DFT results

Q: What does DFT-r2SCAN give for substitutional Ni on the In site in Al₇InN₈ [Cm] (chemically ordered alloy)?
A: The nearest-neighbour distance dNN of Ni (neighbour: N), charge +2 is 1.85 Å, the off-center displacement of Ni (charge state +2) is 0.04 Å, the nearest-neighbour distance dNN of Ni (neighbour: N), charge +1 is 1.88 Å, the off-center displacement of Ni (charge state +1) is 0.01 Å, the nearest-neighbour distance dNN of Ni (neighbour: N), charge 0 is 1.93 Å and the off-center displacement of Ni (charge state 0) is 0.01 Å.

Task: estimate the DFT-PBEsol result for substitutional C on the B site in h-boron nitride [P6₃/mmc] (at the measured lattice, charge +1, D3h symmetry, atom: the defect's C, with 3 N as neighbours).
Answer: highest single-atom vibrational wavenumber with all other atoms frozen 1201 cm⁻¹

Q: What does B2GP-PLYP-D3(BJ)//ωB97X-D3(BJ) give for cleavage of the AsBr₂–H bond in gas-phase AsHBr₂ (remark: not checked against measurements)?
A: The D_0 is 2.65 eV.

Task: estimate the DFT-HSE06 result for a defect pair of As on a lattice site and P on a lattice site in diamond-cubic germanium [Fd3̄m] (charge-state-specific ground-state geometry) (remark: the pair may not be bound).
Answer: formation energy change ΔE_form at the VBM for defect charge +2 and a -1.5% hydrostatic change in cell volume 1 meV, formation energy change ΔE_form at the VBM for defect charge +2 and a +1.5% hydrostatic change in cell volume -1 meV, E_f(ε) − E_f(0) for charge state q = +2 with EF at the VBM, biaxial strain ε = -2% in the (001) plane, most favorable orientation 194 meV, change in defect formation energy at -1% strain under uniaxial stress along [110] for charge state +2, most favorable orientation, Fermi level at the VBM 136 meV and change in defect formation energy at +1% strain under uniaxial stress along [110] for charge state +2, most favorable orientation, Fermi level at the VBM 86 meV

Task: estimate the DFT-r2SCAN result for an In atom (neighbours O at 2.04, 2.05, 2.23, 2.28, 2.40 and 2.48 Å; nearest metal Ga at 3.27 Å; 5.2 Å from the defect) at an O vacancy (charge +1; the missing O was bonded to 1 In and 2 Ga; nearest metals In at 2.0 Å, Ga at 2.0 Å, Ga at 3.1 Å, Ga at 3.1 Å and Ga at 3.5 Å) in a-InGaO (In:Ga = 1:5) (remark: a learned potential made the glass; this form is never the stable one in HSE06).
Answer: site-projected s spin magnetisation (PAW sphere) 0.003 electrons, p contribution to the atom's net spin in its projector augmented-wave (PAW) sphere 0.001 electrons and l = 2 spin population in the atom's PAW augmentation sphere 0.001 electrons

Q: What does DFT-HSE06 give for substitutional Au on the Si site in β-silicon nitride (charge -2, spin 1/2, about C1 symmetry, nucleus: N with 2 Si at 1.65 Å and 1 Au at 2.04 Å, 2.04 Å from the atom with the most spin)?
A: The ¹⁴N HFC principal value Aii (lowest in magnitude) is 11.9 MHz, the principal component of A(¹⁴N) with the second-largest magnitude is 12.2 MHz, the largest-magnitude principal value of the ¹⁴N hyperfine tensor is 24.5 MHz and the core polarisation term of the ¹⁴N isotropic HFCC is -3.66 MHz.

Task: estimate the PBE0-D3(BJ)//ωB97X-D3(BJ) result for the gas-phase DEA channel Mo(CO)₂(NO) + e⁻ → Mo(CO)₂⁻ + NO (remark: not checked against measurements).
Answer: 0 K thermochemical threshold energy 1.56 eV

Task: estimate the LAK on r2SCAN geometries result for an H atom (of a hydroxyl; nearest O at 1.003 and 1.59 Å; its O has Ga at 1.84 Å (which has 4 O), Ga at 2.10 Å (5 O)) at interstitial H (charge -1; as a hydroxyl; nearest metals Ga at 2.5 Å, Ga at 2.5 Å, Ga at 2.8 Å, Ga at 3.0 Å and Ga at 3.0 Å) in amorphous-phase Ga₂O₃ (remark: such values missed their lab check, which had only other elements; a learned potential made the glass; metals trap two of the electrons, and in HSE06 such forms are almost never as stable as charge +1; includes a lasting rearrangement of the glass).
Answer: ²H quadrupole coupling C_Q (eQV_zz/h) 0.184 MHz and asymmetry parameter η of the electric field gradient tensor 0.11

Q: What does DFT-r2SCAN give for 1/6[112̄](111) slip in zinc selenide (ZnSe) [F4̄3m] (glide set, 2% biaxial compressive strain in the slip plane) (remark: not checked against measurements)?
A: The unstable stacking-fault energy, relaxed only along the normal is 781 mJ/m², the normalized displacement at the GSFE curve maximum, with atoms relaxed only normal to the fault plane is 0.5, the peak restoring shear stress from the GSFE curve, normal-only relaxation is 11.54 GPa and the generalized stacking fault energy (GSFE) at the end of the slip path, relaxed only normal to the fault plane is 13.2 mJ/m².

Q: What does scalar-relativistic r2SCAN give for the isolated neutral Ge–Cs diatomic system (most stable electronic state found)?
A: The E(next) − E(lowest) for the electron configurations found at R = 0.7 Å is 0.64 eV, the E(next) − E(lowest) for the electron configurations found at R = 0.8 Å is 0.26 eV, the E(next) − E(lowest) for the electron configurations found at R = 0.9 Å is 0.90 eV, the E(next) − E(lowest) for the electron configurations found at R = 2.2 Å is 0.68 eV, the E(next) − E(lowest) for the electron configurations found at R = 2.4 Å is 0.01 eV and the E(next) − E(lowest) for the electron configurations found at R = 2.6 Å is 0.53 eV.

Task: estimate the DFT-HSE06 result for P_Se in free-standing monolayer InSe.
Answer: most positive thermodynamically stable charge 1 e and minimum stable defect charge q_min -1 e

Q: What does PW6B95-D3(BJ)//ωB97X-D3(BJ) give for the gas-phase protolysis Ru(C2H5)Cp(CO)2 + HCOOH → Ru(HCOO)Cp(CO)2 + C2H6 (remark: the same calculation in ωB97M-V missed its lab check on activation energies; one step's saddle wasn't found in DFT)?
A: The enthalpy change at 298 K from the separated reactants to the singlet activated complex of step 1 of 2 is 105.0 kJ mol⁻¹.

Q: What does HSE06 (relaxed in HSE06) give for interstitial O in amorphous In-Zn oxide (In:Zn = 1:2) (at a site where it rests at charge 0 as a peroxide ion, with O bonded to Zn at 2.05 Å, Zn at 2.05 Å, Zn at 2.09 Å, and O bonded to Zn at 2.04 Å, In at 2.19 Å) (remark: a learned potential made the glass; not checked against measurements, and a related check on crystals missed; the RPA puts such levels lower in energy; one site in one model)?
A: The transition level ε(-2/0) measured down from the CBM is 0.65 eV.

Q: What does TASK on r2SCAN geometries give for In-site-doped InAs (F-43m) with 2.8×10²⁰ Be atoms per cm³ (1.56% of that sublattice) (without spin-orbit coupling, r2SCAN+rVV10 cell size and shape kept as before doping, periodically spaced neutral dopants) (remark: the same calculation in HSE06 missed its lab check)?
A: The calculated shift in band-gap energy when the undoped host is given as many holes, balanced by a uniform negative background charge is 0.006 eV, the increase in the absorption threshold energy on adding the same number of holes to the undoped host in jellium is 0.251 eV, the optical effective mass m*_opt of the dopant-free host with as many holes and a uniform neutralizing background is 0.452 m0 and the bare plasma frequency ωp of the pristine host at equal hole density in a uniform neutralising background is 0.920 eV.

Q: What does DFT-r2SCAN give for a C dangling bond (backed by three Si) with added F near the interface of SiO2 on the polar faces of 4H-SiC (model 3) (0.9 Å into the 4H-SiC from interface 2, the C face, (000-1), of 4H-SiC against SiO2) (remark: one site in one model; the site was built around H, so may be tight; a lower structure may be missing; not checked against measurements)?
A: The energy change on passivation with the atomic chemical potential set by F₂ molecules and the Fermi level at the center of the 4H-SiC bandgap (negative if energy is released) is -3.24 eV and the passivation reaction energy (negative if exothermic) from HF, releasing 1/2 H2 (Fermi level at mid-gap of 4H-SiC) is -0.42 eV.

Q: What does harmonic transition-state theory on r2SCAN+rVV10//rev-vdW-DF2 give for the reaction CH3CH(CH3)NC(CH3)N* → CH3CH(CH3)NCCH3* + N* on Al-terminated θ-CuAl2(001) (remark: the same calculation in rev-vdW-DF2 missed its lab check on barriers)?
A: The decadic logarithm of the forward rate coefficient in s⁻¹ at 200 °C is 0.5, the decadic logarithm of the forward rate coefficient in s⁻¹ at 300 °C is 2.5, the decadic logarithm of the forward rate coefficient in s⁻¹ at 400 °C is 4.0 and the base-10 logarithm of the per-site reverse rate constant in s⁻¹ at 300 °C and unit coverages is 4.3.